crystal; space group; case; theory; remark; result
SrLa2PbO6; R-3; -; r²SCAN; -; enthalpy of formation -2.74 eV/atom
Ga₂In₅Sb₃As₄; #160; -3.6% strain along [0001], no Poisson relaxation; CHGNet 0.3.0 (machine-learned potential); without LO-TO splitting; highest phonon wavenumber at q = 0 (without LO–TO splitting) 179 1/cm
SnP; #160; -; r²SCAN-L; -; calculated energy band gap 0.00 eV
TlAgGeH₆; #149; -; r²SCAN; -; enthalpy of formation 0.42 eV/atom